crystal & symmetry & method & ρλ product along the least favorable axis [×10⁻¹⁶ Ω m²] \\
\hline
CaMg$_3$Cu$_2$ & P6/mmm & DFT (r2SCAN) & 19.1 \\